DFT results

formula & symmetry & method & average Bader volume of Gd [Å³] & average Bader volume of Pt [Å³] & average Bader volume of Ge [Å³] \\
\hline
GdPtGe & Pnma & DFT-r2SCAN & 16.7 & 24.6 & 18.0 \\